First-principles data

Task: estimate the r²SCAN result for CuPaCl6 [R-3].
Answer: static dielectric constant 9.7

Task: estimate the GGA-PBEsol result for Mg2Ir5B2As [P4/mbm].
Answer: mean linear thermal expansion at 300 K in the full quasi-harmonic approximation by PBEsol 9.0 10⁻⁶/K and share of the other modes' expansion at 300 K that stiffening modes cancel, by PBEsol 0.0 %